Ti8GaC4 (110) (I4/m, #87) (terminated by Ga over Ti) was studied in r2SCAN meta-GGA, where its E_vac − EF equals 3.78 eV.

A random solid solution of Ca0.75Sr0.25Rh2Ge2 (I4/mmm, #139) was studied in r2SCAN meta-GGA, where its average Ca–Rh nearest-neighbor distance equals 3.34 angstrom, its average Ca–Ge nearest-neighbor distance equals 3.23 angstrom, its average Sr–Rh nearest-neighbor distance equals 3.37 angstrom and its average Sr–Ge nearest-neighbor distance equals 3.25 angstrom.

Within DD-RSH-CAM, a vacancy on the N sublattice (V_N) in MgZrN2 (R-3m, #166) (remark: further charges may be stable) is found to have a charge-state transition level (3+/2+) referenced to the VBM of 0.96 eV, a charge-state transition level (3+/2+) under the CBM of 1.27 eV, a charge-state transition level (2+/+) referenced to the VBM of 1.63 eV, a charge-state transition level (2+/+) under the CBM of 0.60 eV, a charge-state transition level (+/0) referenced to the VBM of 2.23 eV and a charge-state transition level (+/0) under the CBM of 0.00 eV.

A random solid solution of Sn0.619Ge0.381O2 (P42/mnm, #136) was studied in HSE06 hybrid DFT, where its calculated band-gap energy equals 2.94 eV.